{"compound": "an isolated pair of neutral Ga and Ru atoms", "system": "lowest electronic state found, relative to the separate atoms", "method": "scalar-relativistic CCSD(T)", "remark": "not checked against measurements", "interaction energy (1.6 Å apart) [eV]": 7.068, "interaction energy (1.8 Å apart) [eV]": 1.011, "interaction energy (2 Å apart) [eV]": -1.289, "interaction energy (2.2 Å apart) [eV]": -2.188}
{"compound": "Mg–W pair (neutral atoms, isolated)", "system": "lowest potential curve found, separated-atom asymptote set to zero", "method": "scalar-relativistic PBE0", "remark": "not checked against measurements", "interaction energy (0.25 Å apart) [eV]": 8433.4, "interaction energy (0.3 Å apart) [eV]": 5354.5, "interaction energy (0.35 Å apart) [eV]": 3567.7, "interaction energy (0.4 Å apart) [eV]": 2478.8, "interaction energy (0.45 Å apart) [eV]": 1772.4, "interaction energy (0.5 Å apart) [eV]": 1287.2}
{"compound": "model native oxide of Mo: a-MoO3, 4.1 OH nm⁻²", "system": "reaction Ru(tmm)(CO)3 → Ru(tmm)(CO)2* + CO (Ru(tmm)(CO)3 = tricarbonyl(trimethylenemethane)ruthenium) at a full inhibitor layer of (dimethylamino)trimethylsilane (bound by SiMe3(NMe2) + H* → SiC3H9* + C2H7N; 2.7 per nm²), less one molecule per cell,, 1.46 nm² periodic slab, gas held at 10 Pa", "method": "transition-state theory on HSE06-D3(BJ)//r²SCAN+rVV10", "remark": "not checked against measurements; a structure isn't fully relaxed; from a constrained structure, not a true saddle; one patch of a glass that a learned potential made; with estimated vibrations", "log10 of the rate constant of the reaction from the adsorbed state in s⁻¹ (250 °C)": -6.4}
{"compound": "decomposition of the PF adsorbate to F and P adatoms on mixed Ni/Si-terminated NiSi(111)", "method": "optB88-vdW//rev-vdW-DF2", "remark": "the same calculation in rev-vdW-DF2 missed its lab check", "activation barrier from the adsorbed reactant [eV]": 0.35}
{"compound": "undercoordinated Si atom with three O neighbours near the interface in model 4 of SiO2 on Si(001)", "system": "3.8 Å deep in a-SiO2, measured from interface 1", "method": "r2SCAN meta-GGA", "remark": "one site in one model; one charge is only metastable; the same calculation in HSE06 missed its lab check", "transition level above valence band of Si (+1/0) [eV]": 0.85}
{"compound": "tetragonal (P42/nmc) HfO2 with Er on 12.5% of the cation sites and compensating vacancies on 3.12% of the O sites", "system": "stress-free, one quasi-random Hf28Er4O62 cell", "method": "r²SCAN+rVV10", "remark": "this method missed its lab check; the tetragonal cell is distorted, and is tetragonal only on average", "mean static permittivity (at fixed strain)": 29.5, "lowest principal static permittivity (at fixed strain)": 26.4, "middle principal static permittivity (at fixed strain)": 29.9, "highest principal static permittivity (at fixed strain)": 32.1}
{"compound": "2H polytype of WSe2 (P63/mmc) with niobium replacing 12.5% of the tungsten (2.0×10²¹ dopant atoms per cm³)", "system": "bulk layered material, ordered neutral dopants, lattice constants fixed at pristine r2SCAN+rVV10 values, SOC neglected", "method": "HSE06 on r²SCAN+rVV10 geometries", "remark": "not checked against measurements", "mean energy of the majority-spin Nb d level in the conduction band (above the valence band edge) [eV]": 2.87, "bottom of the majority-spin Nb d level in the conduction band (above the valence band edge) [eV]": 2.61, "top of the majority-spin Nb d level in the conduction band (above the valence band edge) [eV]": 3.36, "filling of the majority-spin Nb d level in the conduction band [%]": 0.0, "share on Nb of the majority-spin Nb d level in the conduction band [%]": 32}
{"compound": "ferroelectric orthorhombic hafnium oxide", "system": "O-site F complexed with O-site F (F_O–F_O), charge-state-specific ground-state geometry", "method": "r2SCAN meta-GGA", "remark": "the pair may not be bound; not checked against measurements", "lowest principal value of the elastic dipole (positive if it expands the crystal) (charge +2, Fermi level at the valence band top) [eV]": -3.5, "middle principal value of the elastic dipole (positive if it expands the crystal) (charge +2, Fermi level at the valence band top) [eV]": 1.5, "highest principal value of the elastic dipole (positive if it expands the crystal) (charge +2, Fermi level at the valence band top) [eV]": 7.2}
{"compound": "otherwise clean InP(001) with the (2×4) mixed-dimer reconstruction", "system": "reaction CH3* → CH3(g) (desorption of a radical) at a surface In atom, adjacent to a bare phosphorus site, in-plane cell area 2.77 nm²", "method": "RPBE//r²SCAN+rVV10", "remark": "not checked against measurements", "desorption energy [eV]": 1.14}
{"compound": "monoclinic zirconia", "space_group": "P2_1/c, no. 14", "system": "Zr-site Fe (Fe_Zr)", "method": "HSE06 hybrid DFT", "distance from the Fe atom to its nearest neighbour, O (charge -2) [Å]": 2.09, "displacement of the Fe atom from the lattice site (charge -2) [Å]": 0.08}
{"compound": "gold ad-atom on a single freestanding sheet of 2H-phase MoSe2", "method": "rev-vdW-DF2", "remark": "not checked against measurements", "binding energy of the free neutral atom to the sheet (positive if bound) [eV]": 0.94}
{"compound": "gaseous Ta(SiH3)F4", "system": "name: tetrafluoro(silyl)tantalum", "method": "ωB97X-D3(BJ)", "zero-point energy [eV]": 0.917}